DFT results

PET-OMat-S+D3(BJ) (machine-learned potential) run on AgHg2ScSe3S (No. 8) (remark: without LO-TO splitting) finished: maximum zone-center phonon frequency (no LO-TO splitting) = 338 cm⁻¹
HSE06 hybrid DFT run on AgBO2 (C2/m) (remark: without LO-TO splitting) finished: maximum zone-center phonon frequency (no LO-TO splitting) = 1255 cm⁻¹
r2SCAN meta-GGA run on In2Ga3AlN6 (P3m1) (remark: without LO-TO splitting) finished: maximum zone-center phonon frequency (no LO-TO splitting) = 803 cm⁻¹
MACE-MPA-0 (machine-learned potential) run on Nb-Co compound NbCo5 (No. 65) (remark: without LO-TO splitting) finished: maximum zone-center phonon frequency (no LO-TO splitting) = 236 cm⁻¹
SevenNet-0 (machine-learned potential) run on Zn7STe6 (No. 166) (remark: without LO-TO splitting) finished: maximum zone-center phonon frequency (no LO-TO splitting) = 169 cm⁻¹
PET-OMAD-S+D3(BJ) (machine-learned potential) run on Zn7S6Se (No. 160) (remark: without LO-TO splitting) finished: maximum zone-center phonon frequency (no LO-TO splitting) = 351 cm⁻¹
optB88-vdW run on CaInSiH (No. 156), constrained to the CaInGeH lattice (remark: without LO-TO splitting) finished: maximum zone-center phonon frequency (no LO-TO splitting) = 1079 cm⁻¹
r2SCAN meta-GGA run on RbMgTlF4 (I4mm), +1.2% biaxial strain in the (001) plane (remark: without LO-TO splitting) finished: maximum zone-center phonon frequency (no LO-TO splitting) = 458 cm⁻¹
PET-OMat-S (machine-learned potential) run on Li2BaI4 (lithium barium iodide) (No. 12) (remark: without LO-TO splitting) finished: maximum zone-center phonon frequency (no LO-TO splitting) = 291 cm⁻¹
MACE-MPA-0 (machine-learned potential) run on K2NiF4-type Rb2MgF4, uniaxially strained by +3% along [100], zero transverse strain (remark: without LO-TO splitting) finished: maximum zone-center phonon frequency (no LO-TO splitting) = 410 cm⁻¹
SevenNet-0 (machine-learned potential) run on Cu5Ga (Cmmm) (remark: without LO-TO splitting) finished: maximum zone-center phonon frequency (no LO-TO splitting) = 207 cm⁻¹
DFT (PBEsol) run on Zr-Nb-W-Pd compound ZrNbWPd (No. 71) (remark: without LO-TO splitting) finished: maximum zone-center phonon frequency (no LO-TO splitting) = 250 cm⁻¹
PET-OMAD-S (machine-learned potential) run on TiSe (P63/mmc) (remark: without LO-TO splitting) finished: maximum zone-center phonon frequency (no LO-TO splitting) = 284 cm⁻¹
DFT (PBEsol) run on LiNbO3-type zinc metastannate (No. 161) (remark: without LO-TO splitting) finished: maximum zone-center phonon frequency (no LO-TO splitting) = 669 cm⁻¹
r2SCAN meta-GGA run on Li2TlGaTe4 (I-4), +1% uniaxial strain along [001] (remark: without LO-TO splitting) finished: maximum zone-center phonon frequency (no LO-TO splitting) = 330 cm⁻¹
DFT (PBEsol) run on gamma-TiCu (P4/nmm), +4.5% shear strain between [100] and [001] (remark: without LO-TO splitting) finished: maximum zone-center phonon frequency (no LO-TO splitting) = 315 cm⁻¹
r2SCAN meta-GGA run on Hf2ZrN (Cmmm), -1.2% uniaxial strain along [010] (remark: without LO-TO splitting) finished: maximum zone-center phonon frequency (no LO-TO splitting) = 620 cm⁻¹
DFT (PBEsol) run on Sr2MgTeO6 (No. 12) (remark: without LO-TO splitting) finished: maximum zone-center phonon frequency (no LO-TO splitting) = 751 cm⁻¹
PET-MAD-S 1.6 (machine-learned potential) run on Na2SrSbF (No. 123) (remark: without LO-TO splitting) finished: maximum zone-center phonon frequency (no LO-TO splitting) = 251 cm⁻¹
DFT (PBEsol) run on Al5P3BiSb (No. 160) (remark: without LO-TO splitting) finished: maximum zone-center phonon frequency (no LO-TO splitting) = 433 cm⁻¹
HSE12 run on TiPH (No. 216) (remark: without LO-TO splitting) finished: maximum zone-center phonon frequency (no LO-TO splitting) = 429 cm⁻¹
DFT (PBEsol) run on defect chalcopyrite CdAl2Te4 (No. 82) (remark: without LO-TO splitting) finished: maximum zone-center phonon frequency (no LO-TO splitting) = 326 cm⁻¹
r²SCAN+D3(BJ) run on orthorhombic bismuth sulfide (remark: without LO-TO splitting) finished: maximum zone-center phonon frequency (no LO-TO splitting) = 307 cm⁻¹
HSE06 hybrid DFT run on Sr4CoAu (P4/mmm) (remark: without LO-TO splitting) finished: maximum zone-center phonon frequency (no LO-TO splitting) = 119 cm⁻¹